According to HSE, Mg on Si's site next to Mg on Si's site in alpha-quartz SiO2 (P3221) (charge -1, spin 1/2, about C1 symmetry, nucleus: Mg with 4 O at 1.84 to 2.20 Å, part of the defect, 4.64 Å from the atom with the most spin) (remark: the isotropic part lacks core polarization) has a principal value of A(²⁵Mg) with the lowest magnitude of 0.04 MHz, a ²⁵Mg HFC principal component Aii (middle in magnitude) of 0.04 MHz and a largest-magnitude ²⁵Mg A-tensor eigenvalue of -0.08 MHz. At the optB88-vdW//rev-vdW-DF2 level, the reaction AlBrCl2* → AlCl2* + Br* on Al-terminated D023-ZrAl3(110) (remark: the same calculation in rev-vdW-DF2 missed its lab check) shows an ETS − EIS, with the adsorbed reactant as initial state of 0.08 eV and a transition-state energy relative to the gas-phase reactant of -2.16 eV. According to transition-state theory on RPBE//r2SCAN+rVV10, the etch step H(g) → H (on the site's neighbour N), with none of the surface's bonds parted (the first reaction of H• near the Si-N back bond (to *NH) of (*N)2(*NH)SiF) on F/NH-terminated a-Si₃N₄ (4.3 F/nm², 4.3 NH/nm²) (near the site: one N that starts bonded to H at 1.01, Si at 1.69 and Si at 1.71 Å, 1.16 nm² cell) (remark: r2SCAN+rVV10 missed its lab check on barriers; another bond may react more easily; its edge-sharing tetrahedra may be unusually reactive; one patch of a glass that a learned potential made; one site of one small amorphous model; semilocal DFT tends to lower or remove radicals' barriers; the surface is metastable, as it has a lower form) has a log10 of the elementary-step rate per free surface site in s⁻¹ from the gas at p = 1 Torr and T = 25 °C of -8.4, a log10 of the elementary-step rate per free surface site in s⁻¹ from the gas at p = 1 Torr and T = 250 °C of -2.7 and a log10 of the elementary-step rate per free surface site in s⁻¹ from the gas at p = 1 Torr and T = 600 °C of 0.3. According to r2SCAN with semicore states, an In atom (bonded to 5 O at 2.06 to 2.28 Å) in amorphous In-Zn oxide (In:Zn = 1:3) (defect-free, quenched sample 5) (remark: such values missed their lab check, which had only other elements; a learned potential made the glass) has a ¹¹⁵In NMR quadrupolar coupling parameter C_Q of -253 MHz. According to r2SCAN molecular dynamics, the recoil ejection of HfF5 from the surface of rearranged form of fluorinated monoclinic HfO2(-111), with F, then modified (O replaced by 2 F: 1.5 per nm²) (kick along the outward normal to the group HfF5 as a whole with ligands that it shared with its neighbours, which has 2 Hf-O, 1 Hf-F and 5 F-Hf bonds to the surface and whose Hf lies 3.77 Å below the highest atom, 1.31 nm² cell at 0 K) (remark: not checked against measurements) has an estimated asymptotic outward kinetic energy of HfF₄ for an initial recoil energy of 21.7 eV of 8.44 eV. At the DD-r2SCAN level, the vacancy–Mg complex (Vac_Ca–Mg_Ca) in α-calcium fluoride (most stable configuration on the diffusion path) (remark: not checked against measurements) shows a relaxation volume for q = -2, EF at the VBM of 9.2 Å3 and a trace of the relaxation volume tensor for q = -2, EF at the CBM of -13.6 Å3. At the G0W0 from r2SCAN + r2SCAN relaxation energies level, Ta at the Zr position in zircon (ZrSiO₄) (remark: spin-orbit coupling matters here, and is left out; less sure for a partly filled d or f shell; the host's gap may be too narrow; not converged with the cell's size; not checked against measurements) shows a (1+/0) charge transition level above the VBM of 5.07 eV. According to r²SCAN, O vacancy with added H near the amorphous SiO₂/amorphous InGaZnO₄ interface (5.6 Å into the a-SiO₂ from interface 2) (remark: one site in one model; the passivant doesn't stay bonded at the defect; not checked against measurements) has a hydrogen binding energy with respect to interstitial H 4.1 Å into amorphous SiO₂ (positive = bound), Fermi level at the valence-band maximum of amorphous InGaZnO₄ of -0.86 eV and a H dissociation energy to interstitial H 4.1 Å into a-SiO₂, EF at mid-gap of a-InGaZnO₄ of -0.86 eV. According to r2SCAN+rVV10, Ge(100)-(2×1) surface with every dimer terminated by one H per atom, loaded with 1.6 HF/nm² (1.28 nm² surface cell) (remark: a rebuilt layer, which a real surface needn't reach) has a mean QTAIM (Bader) atomic charge of added F bonded to 1 Ge of -0.74 e and an average F–Ge distance for added F with 1 bonded Ge neighbours of 1.753 Å. According to r2SCAN molecular dynamics, a knocked-on sulfur atom in molybdenum disulphide (MoS₂) (2H polytype (3 Mo neighbours), 150-atom box at 0 K on the r2SCAN+rVV10 lattice, knock-on aimed ~3° off one bond and away from its partner, 98° from head-on at a bonded neighbour, 133° from the c axis, clearing the S atom 4.8 Å ahead by 0.2 Å) (remark: not checked against measurements) has a total formation energy of the relaxed defects left by a recoil of 9.09 eV of 6.01 eV and a total formation energy of the relaxed defects left by a recoil of 9.95 eV of 6.05 eV. According to ωB97M-V/SMD//B3LYP-D4, the second transition state for W–O bond cleavage in WO₂(OH)-OWO₂OH (WO₃ cluster model) by HF in aqueous solution (3 further explicit waters, etchant at 1 mol/L, a path on which the metal first binds the new group; at this point: H transfer) has a Wiberg bond index of the W–O bond to the leaving group of 0.82, an IAO-derived charge of the tungsten center of 2.16 e and an IAO partial charge of the leaving oxygen atom of -0.84 e. At the r²SCAN level, one additional O atom incorporated in an amorphous Ti₄₂C₁₇N₄₁ matrix (single cell, highest saddle point on the lowest-barrier percolation path, Ti neighbors at 1.88, 2.00 and 2.01 Å, no ZPE correction) (remark: not checked against measurements; for H in metallic glasses such barriers are mostly above the measured ones; a learned potential made the glass) shows an Ea,perm (per atom, vs. triplet O₂ gas) of -0.57 eV and an activation barrier for diffusion of 3.34 eV. At the r2SCAN with semicore states level, an O atom (bonded to 1 In, 2 Ga and 1 Zn at 1.88 to 2.33 Å) in amorphous 2:3:1 indium-gallium-zinc oxide (no defects, quench #6) (remark: such values missed their lab check; a learned potential made the glass) shows a ¹⁷O C_Q of 4.04 MHz. At the HISS level, N at the O position in rhombohedral LAO (#167) (total magnetic moment 1 μB for q = 0 and 0 μB for q = -1) (remark: this method missed its lab check) shows an acceptor ionization energy (0/1-) of 2.60 eV and a (0/1-) charge transition level below the CBM of 3.56 eV. According to r²SCAN, an In atom (bonded to 6 O; 3.87 Å from the defect) at an O vacancy holding one H (charge +1; as H on metal; the missing O was bonded to 1 In and 2 Ga; nearest metals In at 1.6 Å, Ga at 1.9 Å, Ga at 3.2 Å, In at 3.2 Å and Ga at 3.3 Å) in amorphous In-Ga oxide (In:Ga = 2:1) (remark: not checked against measurements; a learned potential made the glass; includes a lasting rearrangement of the glass; without the cell's charged background, about 0.2 eV higher per unit of positive charge; with the core hole its sign may differ) has a ΔEB(In 1s, initial state) with respect to the pristine-film In average of -0.27 eV and an initial-state contribution to the In 1s binding energy shift, referenced to the same atom with no defect present of -0.18 eV. At the rev-vdW-DF2 level, one V atom on free-standing monolayer 1H-TaS2 with O in place of one S of the upper face (where it lands from above) (remark: the same calculation in r2SCAN+rVV10 missed its lab check) shows a signed height from the midplane of the layer, positive above of 1.95 Å.